First-principles data

crystal & case & method & remark & ²⁹Si principal hyperfine coupling constant (smallest in magnitude) [MHz] & intermediate-magnitude principal value of the ²⁹Si hyperfine tensor [MHz] & silicon-29 hyperfine interaction along the principal axis of strongest coupling [MHz] \\
\hline
zinc-blende SiC & Si on the C site, 3C polytype, charge +1, spin 1/2, about Cs symmetry, nucleus: Si with 4 Si at 2.16 to 2.24 Å, part of the defect and with the most spin & HSE & the isotropic part lacks core polarization & 43.1 & 43.4 & -85.8 \\